First-principles data

formula & space group & theory & result \\
\hline
C10H7Br5O2 & Cc & r²SCAN+rVV10 & effective mass of electrons at an angle of 2° to [101] 1.4 m_0; b-axis electron effective mass 2.2 m_0; electron effective mass at 20° from the a axis 24 m_0 \\
hexagonal FeInLa3S7 & P6_3, no. 173 & r²SCAN & max. atomic-sphere spin moment m_s 3.39 μB; average spin splitting within 1 eV below the valence band maximum 0.013 eV; mean spin-splitting energy over the first 1 eV of the unoccupied bands 0.008 eV \\
trigonal Al8HfSc3 & P3m1, no. 156 & r²SCAN & Fermi-level DOS including spin-orbit effects 0.47 per eV per atom; cohesive energy including spin-orbit coupling 4.41 eV atom⁻¹ \\
trigonal I6SnTlV & P312, no. 149 & r²SCAN+U+rVV10 & V/N 40.2 Å³ per atom \\
C8H22Br2Si3 & C2/c & r²SCAN+rVV10 & avg. Bader charge (Si) 1.94 e; avg. Bader charge (C) -0.77 e; avg. Bader charge (H) 0.03 e; avg. Bader charge (Br) -0.19 e \\
SrRh3Sn2 & P6/mmm & r²SCAN & single-crystal elastic constant C11 178 GPa; single-crystal elastic constant C12 55.9 GPa; single-crystal elastic constant C13 98.6 GPa; single-crystal elastic constant C33 268 GPa; single-crystal elastic constant C44 73.5 GPa \\
Sc4PdZnAl2 & R-3m & r²SCAN & incompressibility 89 GPa \\
triclinic FeLi4O12Te2V & P1, no. 1 & HSE06 & calculated fundamental gap including spin–orbit effects 2.73 eV \\